DFT results

Q: What does vdW-DF2 give for SiMe3Cl adsorbed on bare W(110) (coverage 0.88 per nm², intact) (remark: at best metastable, as a reacted form is lower in r2SCAN+rVV10)?
A: The shortest bond from adsorbate Cl to surface W is 3.01 Å.